First-principles data

tetragonal Zn4Ca (I4/mmm, No. 139), cell parameters taken from CaAl4 / HSE / density of states within about 0.2 eV of the Fermi level: 0.433 states/eV per atom
tetragonal Zr5NbN6 (P4/mmm, No. 123) / r²SCAN / calculated band gap: 0.00 eV